First-principles data

Crystal & Space group & System & expt. & Method & Formation energy from the elements [eV atom⁻¹] \\
\hline
Ba3Y4O9 & R32 & - & - & r2SCAN meta-GGA & -3.46 \\
pyrite-type MnSe2 & Pa-3 & - & formation enthalpy -180.5 kJ/mol, or -0.62359 eV/atom (298 K) & r2SCAN meta-GGA & -0.63 \\
Cu2Cd0.5Mn0.5GeS4 & Pmn21 & random alloy & - & r2SCAN meta-GGA & -0.56 \\
Nb$_{2.5}$V$_{2.5}$Se$_{4}$ & I4/m & randomly mixed alloy & - & r2SCAN meta-GGA & -0.78 \\
Mn0.25Sc0.75CoSi & Pnma & random alloy & - & r2SCAN meta-GGA & -0.68 \\
Pd$_{0.75}$Ir$_{0.25}$F$_{4}$ & Fdd2 & randomly mixed alloy & - & r2SCAN meta-GGA & -1.43 \\
BaZr0.095Sn0.905O3 & Pm-3m & random alloy & - & r2SCAN meta-GGA & -2.58 \\
Al1 La1 Si2 & P$\bar{3}$m1 & - & - & r2SCAN meta-GGA & -0.56 \\
Ca2 Ni1 Si1 & R3m & - & - & r2SCAN+rVV10 & -0.45 \\
tetragonal In$_{2}$S$_{3}$ & - & - & formation enthalpy -355.8 kJ/mol (298 K) & r2SCAN meta-GGA & -0.77 \\
In$_{0.5}$Ga$_{0.5}$Se & P6$_{3}$/mmc & randomly mixed alloy & - & r2SCAN+rVV10 & -0.65 \\
rock-salt MgS & - & - & formation enthalpy -346 kJ/mol (298.15 K) & r2SCAN meta-GGA & -1.68 \\
GdTa$_{0.375}$Nb$_{0.625}$O$_{4}$ & C2/c & randomly mixed alloy & - & r2SCAN meta-GGA & -3.45 \\
TiC$_{0.233}$N$_{0.767}$ & Fm$\bar{3}$m & randomly mixed alloy & - & r2SCAN meta-GGA & -1.74 \\
cubic double perovskite Ba$_{2}$CaMoO$_{6}$ & - & - & - & r2SCAN meta-GGA & -2.95 \\
CdSiAs1.786P0.214 & I-42d & random alloy & - & r2SCAN meta-GGA & -0.21 \\
Mo6 Te8 Y1 & R$\bar{3}$ & - & - & r2SCAN+rVV10 & -0.46 \\
O6 V2 Zn1 & Pbcn & - & - & r2SCAN meta-GGA & -2.32 \\
rock-salt VN & Fm-3m & - & formation enthalpy -217 kJ/mol (298 K) & r2SCAN meta-GGA & -1.22 \\
Ca1 Ni1 & P6$_{3}$/mmc & - & - & r2SCAN+rVV10 & -0.08 \\
Zr8C5N3 & R-3m & - & - & r2SCAN meta-GGA & -1.41 \\
Lu(SH)S & Cmc21 & - & - & r2SCAN+rVV10 & -1.50 \\
GdTi$_{0.25}$Sc$_{0.75}$O$_{3}$ & Pnma & randomly mixed alloy & - & r2SCAN+U & -3.80 \\
Ho2 S4 Sr1 & Pnma & - & - & r2SCAN meta-GGA & -2.47 \\